DFT results

Compound & System & Method & Remark & Result \\
\hline
cyclo[CCCCHCH](ads) on IrAl(110), Al/Ir-terminated & - & optB88-vdW//rev-vdW-DF2 & the same calculation in rev-vdW-DF2 missed its lab check & formation energy relative to CH$_4$(g) and H$_2$(g) 7.95 eV \\
interstitial fluorine in amorphous indium gallium zinc oxide (In:Ga:Zn = 1:3:2) & site occupied as fluoride at defect charge -1, F bound 1.91 Å from Ga and 2.16 Å from Zn, electron chemical potential at the CBM, ½F$_2$ reference state & HSE06 (relaxed in HSE06) & a learned potential made the glass; not checked against measurements; one site in one model & charged-state formation energy (q = -1) -3.60 eV \\
TiI2 adsorbate on Al-terminated γ-TiAl (110) & - & rev-vdW-DF2 & this method missed its lab check & formation energy, ΔE$_{form}$, using solid Ti, HI gas and H$_2$ gas as references -3.81 eV \\
Ta(HI)(NH) on N-terminated ε-TaN(10$\bar{1}$1) & - & rev-vdW-DF2 & this method missed its lab check & formation energy (reference phases: Ta(s), HI(g), NH$_3$(g), H$_2$(g)) -1.45 eV \\
CCHCHC(C)CHC(ads) on Rh(211) & - & r²SCAN+rVV10//rev-vdW-DF2 & the same calculation in rev-vdW-DF2 missed its lab check; the slab's lower magnetic state isn't used & formation energy relative to CH$_4$(g) and H$_2$(g) 7.54 eV \\
atomic P adsorbed on Ni/Si-terminated NiSi(010) (axes b < a < c) & - & optB88-vdW//rev-vdW-DF2 & the same calculation in rev-vdW-DF2 missed its lab check & formation energy relative to PH$_3$(g) and H$_2$(g) -1.38 eV \\
interstitial H defect in the near-interface region of a HfO$_2$/SiO$_2$/Si$_{0.5}$Ge$_{0.5}$(001) stack with the Si$_{0.5}$Ge$_{0.5}$ strained to match Si & 0.3 Å into the Si0.5Ge0.5 from interface 1, the upper (001) face of Si0.5Ge0.5 against SiO2, bonded to 1 Ge + 1 Si at charge +1, bonded to 1 Si at charge -1, Fermi level at the VBM of Si0.5Ge0.5, against H2 molecules & HSE06 & one site in one model; not checked against measurements & ΔH$_f$ (q = +1) 0.92 eV; ΔH$_f$ (q = -1) 1.56 eV \\
Al(N(CH$_3$)$_2$)2Cp adsorbed on the Al/Ni-terminated NiAl(110) surface & - & RPBE//rev-vdW-DF2 & the same calculation in rev-vdW-DF2 missed its lab check & formation energy referenced to the free CpAl(N(CH$_3$)$_2$)2 molecule -0.37 eV; formation energy (reference phases: Al(s), CH$_4$(g), NH$_3$(g), H$_2$(g)) 10.59 eV \\
atomic H adsorbed on Ir(111) & - & optB88-vdW//rev-vdW-DF2 & the same calculation in rev-vdW-DF2 missed its lab check & E$_f$ [reference species: H$_2$(g)] -0.47 eV \\
Si-terminated IrSi(011) slab (axes b < a < c) carrying adsorbed SiCl$_2$CH$_3$ & - & RPBE//rev-vdW-DF2 & the same calculation in rev-vdW-DF2 missed its lab check & formation energy referenced to gas-phase CH$_4$, SiH$_4$, HCl and H$_2$ -1.80 eV \\
CHC(O)CC(C)O(ads) on Mo(321) & - & r²SCAN+rVV10//rev-vdW-DF2 & the same calculation in rev-vdW-DF2 missed its lab check & formation energy E$_f$ with respect to gaseous CH$_4$, H$_2$O and H$_2$ 4.08 eV \\
CH3NC adsorbed on Al/Co-terminated CoAl(110) & - & r²SCAN+rVV10//rev-vdW-DF2 & the same calculation in rev-vdW-DF2 missed its lab check; the slab's lower magnetic state isn't used & formation energy E$_f$ with respect to gaseous CH$_4$, NH$_3$ and H$_2$ 2.13 eV \\
interstitial chlorine in amorphous indium gallium zinc oxide (In:Ga:Zn = 3:2:1) & site where the -1 charge state is a chloride anion, Cl coordinated to one Ga at 2.44 Å and two In at 2.55 and 2.69 Å, E$_F$ at the conduction band edge, with respect to 1/2 Cl$_2$ & HSE06 (relaxed in HSE06) & a learned potential made the glass; not checked against measurements; one site in one model & charged-state formation energy (q = -1) -0.24 eV \\
MoO2(HBr)(NH)Br on β-Mo2N(001) with both Mo and N atoms in the terminating layer & - & rev-vdW-DF2 & this method missed its lab check; some starts fell apart, so it may be short-lived & E$_{form}$ (ref. Mo(s), HBr(g), NH$_3$(g), H$_2$O(g), H$_2$(g)) -4.96 eV \\
WF$_2$(ads) on W(110) & - & RPBE//rev-vdW-DF2 & the same calculation in rev-vdW-DF2 missed its lab check & formation energy, ΔE$_{form}$, using solid W, HF gas and H$_2$ gas as references -1.44 eV \\
Ti(cyclo[CCHCHCHCHCH]) adsorbed on Si-terminated C54-TiSi2(111) & - & rev-vdW-DF2 & this method missed its lab check & formation energy, ΔE$_{form}$, using solid Ti, CH$_4$ gas and H$_2$ gas as references 4.92 eV \\